Simulation summary

| crystal | space group | case | functional | result | expt. |
|---|---|---|---|---|---|
| 1T-Lu2CCl2 | P-3m1, trigonal | - | r2SCAN+rVV10 | theoretical density 7.16 g/cm^3; energy relative to competing phases -50 meV per atom; cohesive energy 5.78 eV/atom | - |
| RaUO4 | P-1 | - | r2SCAN+rVV10 | theoretical density 7.42 g/cm^3; energy relative to competing phases 151 meV per atom; cohesive energy 6.46 eV/atom | - |
| KCaBi2O6 | Pmc21 | - | r²SCAN | theoretical density 6.79 g/cm^3; cohesive energy 4.09 eV/atom; density of states at the Fermi level 0.112 per eV per atom | - |
| ThTe2 | P-3m1 | - | PBEsol | theoretical density 6.96 g/cm^3 | - |
| Al3Zr4C6 | R3m, rhombohedral | - | PBE | theoretical density 5.32 g/cm^3; energy relative to competing phases 23 meV per atom; cohesive energy 6.90 eV/atom; density of states at the Fermi level 0.09 per eV per atom | - |
| Ba2ZnUO6 | Fm-3m | - | r2SCAN+rVV10 | theoretical density 7.65 g/cm^3; energy relative to competing phases -19 meV per atom; cohesive energy 6.00 eV/atom | - |
| Pt5CaSr3Ba | Cmcm, orthorhombic | - | r2SCAN+rVV10 | theoretical density 9.10 g/cm^3; cohesive energy 4.91 eV/atom; density of states at the Fermi level 0.113 per eV per atom | - |
| TaRb2SbO6 | Fm-3m, cubic | - | r²SCAN | theoretical density 7.27 g/cm^3; energy relative to competing phases 58 meV per atom; cohesive energy 5.14 eV/atom | - |
| monoclinic Li2ZrO3 | C2/c | - | r2SCAN+rVV10 | theoretical density 4.24 g/cm^3; energy relative to competing phases -22 meV per atom; cohesive energy 5.96 eV/atom | density = 4150 kg/m³ (298 K, theoretical density) |
| Cu2ThP2 | P-3m1, trigonal | - | r2SCAN+rVV10 | theoretical density 7.82 g/cm^3; energy relative to competing phases 37 meV per atom; cohesive energy 5.21 eV/atom | - |
| Be3N2 | P6_3/mmc, hexagonal | - | r²SCAN | theoretical density 2.70 g/cm^3; energy relative to competing phases 31 meV per atom; cohesive energy 5.38 eV/atom | density = 2.71 g/cm³ (β, hexagonal, theoretical density) |
| Zr3ThICl3 | Pm, monoclinic | - | optB86b-vdW | theoretical density 5.73 g/cm^3; energy relative to competing phases 176 meV per atom; density of states at the Fermi level 0.37 per eV per atom | - |
| Ni2TbAs2 | Pnma, orthorhombic | spin-paired calculation | r²SCAN | theoretical density 8.43 g/cm^3; density of states at the Fermi level 0.519 per eV per atom | - |
| CoU | Pm-3m, cubic | - | r²SCAN | theoretical density 13.67 g/cm^3; cohesive energy 4.95 eV/atom; density of states at the Fermi level 2.14 per eV per atom | CoU (body-centered cubic, I213): density = 15.37 g/cm³ |
| Cu4Cs2O3 | C2/m, monoclinic | - | r2SCAN+rVV10 | theoretical density 4.78 g/cm^3; energy relative to competing phases 35 meV per atom; cohesive energy 3.84 eV/atom | - |
| Ni3Cs2Se4 | Fmmm, orthorhombic | - | PBE | theoretical density 4.90 g/cm^3; energy relative to competing phases -70 meV per atom; cohesive energy 3.57 eV/atom | - |
| SnPt2Sb | Pnma, orthorhombic | - | r²SCAN | theoretical density 12.75 g/cm^3; energy relative to competing phases 6 meV per atom; cohesive energy 4.81 eV/atom; density of states at the Fermi level 0.42 per eV per atom | - |
| PaCBr | P4/nmm | - | r2SCAN+D4 | theoretical density 8.46 g/cm^3; energy relative to competing phases -131 meV per atom | - |
| montroydite (HgO) | Pnma, orthorhombic | - | r²SCAN | theoretical density 10.74 g/cm^3; cohesive energy 2.05 eV/atom | density = 11.1 g/cm³ (red, orthorhombic, 298 K), cohesive energy = 400 kJ/mol (heats of formation) |
| Na3Sm2Er3Cl18 | Pm | - | r2SCAN+rVV10 | theoretical density 4.26 g/cm^3; energy relative to competing phases 49 meV per atom | - |
| ZnCu2SiO4 | C2/c, monoclinic | - | r²SCAN | theoretical density 5.79 g/cm^3; energy relative to competing phases 101 meV per atom; cohesive energy 4.81 eV/atom | - |
| PtPd2Cs2 | P-3m1, trigonal | - | r²SCAN | theoretical density 5.45 g/cm^3; energy relative to competing phases -7 meV per atom; cohesive energy 3.18 eV/atom; density of states at the Fermi level 0.51 per eV per atom | - |
| ZrScNaTe4 | R3m, rhombohedral | - | r2SCAN+rVV10 | theoretical density 5.43 g/cm^3; energy relative to competing phases 68 meV per atom; cohesive energy 4.24 eV/atom; density of states at the Fermi level 0.28 per eV per atom | - |
| AuS | C2/m, monoclinic | - | r2SCAN+rVV10 | theoretical density 8.82 g/cm^3; energy relative to competing phases -64 meV per atom; cohesive energy 3.53 eV/atom | - |